DFT results

monoclinic ZrO2, Cl_O–Ta_Zr pair, S = 1/2 center of charge -1 and roughly C1 symmetry, on the O site coordinated by 3 Zr at 2.09 Å on average
functional: HSE06
remark: this charge is never the stable one
total chlorine spin population: 0.03 electrons
total oxygen spin population: 0.23 electrons
total tantalum spin population: 0.71 electrons
total zirconium spin population: 0.03 electrons